DFT results

Task: estimate the r2SCAN+rVV10 on rev-vdW-DF2 geometries result for an ordered monolayer of the carboxylic acid C7H6O2 (R-COOH → RCOO* + H*, R = phenyl, H* on a surface anion) on bare rutile SnO2(110) (remark: not checked against measurements; sensitive to the slab's thickness; a small difference, which magnifies errors).
Answer: energy change per molecule added on taking the packing density from 2.33 to 3.11 per nm² (negative if energy is released) -2.3 eV and energy change per molecule added on taking the packing density from 3.11 to 4.66 per nm² (negative if energy is released) -1.9 eV